Simulation summary

substitutional V at the W site in freestanding monolayer 2H-WSe2 under 4% biaxial tensile strain | dielectric-dependent range-separated hybrid r2SCAN (remark: a charge is only barely stable; such values missed their lab check) | E(+/0) - E_VBM: 0.10 eV | E_CBM - E(+/0): 1.85 eV | (+1/0) transition level referenced to vacuum: -5.74 eV
beta-gallium sesquioxide [C2/m], Rh_Ga center, at the Ga site with 6 O neighbors (average distance 2.00 Å), spin moment 1 μB in the +1 charge state and 0 μB in the 0 charge state | HSE06 hybrid DFT | E(+/0) - E_VBM: 1.52 eV | E_CBM - E(+/0): 2.69 eV
cubic diamond (carbon), Mg_C-Si_C, lowest formation energy configuration for each q | DD-r2SCAN | E(+/0) - E_VBM: 0.25 eV | pressure dependence of the (+1/0) level above E_V, d(E_T − E_V)/dP: -5 meV/GPa | pressure coefficient of E_C − ε(+1/0): 10 meV/GPa
HfO2 [Pca21], Sr on Hf's site next to Ti on Hf's site, in its lowest form at each charge | DD-r2SCAN (remark: the pair may not be bound; not checked against measurements) | E(3−/4−) - E_VBM: 6.09 eV | pressure dependence of the (-3/-4) level above E_V, d(E_T − E_V)/dP: 28 meV/GPa | pressure coefficient of E_C − ε(-3/-4): -17 meV/GPa
ferroelectric lithium metatantalate [R3c], Pt_Ta center | r2SCAN with HSE06 band edges (remark: spin-orbit coupling matters here, and is left out; less sure for a partly filled d or f shell; the carriers may be the host's own; a charge may not be stable; the host's gap is unsure) | E(3+/2+) - E_VBM: 0.65 eV | E_CBM - E(3+/2+): 4.79 eV
corundum (aluminum(III) oxide), Ta_i center, lowest formation energy configuration for each q | r2SCAN meta-GGA (remark: not checked against measurements) | E(3+/+) - E_VBM: 4.50 eV | pressure dependence of the (+3/+1) level above E_V, d(E_T − E_V)/dP: -10 meV/GPa | pressure coefficient of E_C − ε(+3/+1): 59 meV/GPa
hafnium zirconate [P-1], Mn_i center, ordered phase of the alloy | HSE06 hybrid DFT (remark: a lower state may be missing; less sure for a partly filled d or f shell; a charge may not be stable; the host's gap may be too narrow; this method missed its lab check) | E(4+/3+) - E_VBM: 0.25 eV | E_CBM - E(4+/3+): 5.20 eV | E(+/0) - E_VBM: 4.70 eV | E_CBM - E(+/0): 0.75 eV | E(0/−) - E_VBM: 4.93 eV | E_CBM - E(0/−): 0.52 eV
gallium monoarsenide, Te_As-V_Ga, lowest formation energy configuration for each q | r2SCAN meta-GGA | E(−/2−) - E_VBM: 0.35 eV | pressure dependence of the (-1/-2) level above E_V, d(E_T − E_V)/dP: -2 meV/GPa | pressure coefficient of E_C − ε(-1/-2): 113 meV/GPa